Simulation summary

| formula | symmetry | case | functional | remark | result | experiment |
|---|---|---|---|---|---|---|
| hexagonal carbon dioxide | P6222, hexagonal | 3 GPa | DFT-PBEsol | doubtful | m_h* (harmonic average over directions) 1.656 m₀ | - |
| layered perovskite distrontium titanate | - | (110)-plane biaxial strain: -2% | DFT-PBE | doubtful | m_h* (harmonic average over directions) 1.532 m₀ | - |
| rhombohedral GaAlS3 | R-3, rhombohedral | - | PBE+D3(BJ) | - | m_h* (harmonic average over directions) 0.645 m₀ | - |
| monoclinic ordered Zr0.6Ti0.4O2 | C2/m, monoclinic | - | SCAN | - | m_h* (harmonic average over directions) 0.966 m₀ | - |
| B2NP | P-6m2 | - | PBE+D3(BJ) | - | m_h* (harmonic average over directions) 0.104 m₀ | - |
| Zn2GaSc3O8 | Cm | - | DFT-PBE | doubtful | m_h* (harmonic average over directions) 1.211 m₀ | - |
| HfGeSi2O8 | P3m1 | at 3 GPa | DFT-r2SCAN | - | m_h* (harmonic average over directions) 1.726 m₀ | - |
| InGaSe2 | R3m | - | r2SCAN+rVV10 | - | m_h* (harmonic average over directions) 0.234 m₀ | - |
| orthorhombic barium titanium oxide | - | (010)-plane biaxial strain: +0.75% | GLLB-SC | doubtful | m_h* (harmonic average over directions) 1.389 m₀ | - |
| HgBr | I4/mmm | +3.38% shear strain between [110] and [001] | r2SCAN+D3(BJ) | doubtful | m_h* (harmonic average over directions) 0.825 m₀ | - |
| rhombohedral NaCu3O2 | R-3m, rhombohedral | 2.5 GPa | DFT-PBEsol | - | m_h* (harmonic average over directions) 0.728 m₀ | - |
| tetragonal Rb4HCl3 | P4/mmm, tetragonal | - | DFT-PBEsol | - | m_h* (harmonic average over directions) 1.828 m₀; G_VRH 8.46 GPa; Hill Young's modulus E_H 21.55 GPa; C11 26.66 GPa; C12 16.13 GPa | - |
| beta-stannous sulfide | - | uniaxially strained by -2.4% along [001] | mBJ | - | m_h* (harmonic average over directions) 0.143 m₀ | unstrained SnS (orthorhombic, Pnma): hole mass = 0.95 m_e (density-of-states) |
| monoclinic nickel hexathiohypodiphosphate | C2/m, monoclinic | shear strain of +2.25% between the [100] and [010] directions | DFT (LDA) | doubtful: the gap is so narrow that the bands may be inverted | m_h* (harmonic average over directions) 0.677 m₀ | - |
| orthorhombic Ba3SnTi2O9 | Cmm2, orthorhombic | - | DFT-PBEsol | doubtful | m_h* (harmonic average over directions) 1.087 m₀ | - |
| rhombohedral Rb2TeCl3I3 | R3m, rhombohedral | same cell size and shape as Cs2TeCl3I3 | DFT-PBEsol | doubtful | m_h* (harmonic average over directions) 1.683 m₀ | - |